Computed values

Calculations on Li10CuAgO8 (space group C2/m) with mBJ (remark: doubtful) yield a hole mass (harmonic mean over directions) of 6.223 m_e.

With r2SCAN meta-GGA, we obtain for Ba2CaTi3F18 (space group Immm) a mean distance from Ca to its 6 nearest neighbours of 2.316 Å.

With DFT (PBEsol), we obtain for a Li atom occupying a Mg lattice site (site 1 of 2) in ordered MgHf0.5Zr0.5N2 (space group P2/m, monoclinic) (1 of 8 replaced) a substitution energy of 2.00 eV.

With r2SCAN meta-GGA, we obtain for a Zr atom occupying a Ti lattice site in TiMo3Si2C6 (space group P3m1, trigonal) (1 of 4 replaced) a density of states within about 0.4 eV of the Fermi level of 0.387 states/eV per atom.

Calculations on the (010) surface of La6GeTe5 (space group C2/m) (20.2 Å film) with r2SCAN meta-GGA yield a theoretical band gap of 0.00 eV.

With DFT (PBEsol), we obtain for Ti4RuFe3(110) surface (space group P4/mmm, tetragonal) (film thickness 10.4 Å) a theoretical band gap of 0.00 eV.

Calculations on Co2B2O5 (space group P-1) with DFT (PBEsol) (remark: doubtful) yield a theoretical widest gap near the Fermi level of 0.306 eV.

Calculations on Ti2Pd3(010) surface (space group Cmcm, orthorhombic) (film thickness 7.0 Å) with HSE06 hybrid DFT yield a work function of 4.23 eV.

Calculations on the (001) surface of Ba2MgO3 (space group C2/c) (12.5 Å film) with rigid-ion Morse (force field) yield a surface energy of 0.91 J/m².

With r2SCAN meta-GGA, we obtain for InNiO3(001) surface (space group Pnma, orthorhombic) (film thickness 7.6 Å) a magnetic moment of 0.20 μB per atom.

Calculations on a neutral missing As atom (site 4 of 4) in In5AlP2As4 (space group P3m1, trigonal) (48-site supercell) with MS1 (remark: doubtful: the moment doesn't fit the electron count, so bands are partly filled on this k-mesh) yield a net spin moment of the cell of 0.556 μB and a largest spin moment on one atom of 0.059 μB.

Calculations on W substituting for Ti in Ti3Ir2Sn3 (space group P-62m) (1 in 9) with SCAN+rVV10 (remark: doubtful: it includes the strain energy of another functional's geometry) yield a substitution energy of 2.41 eV.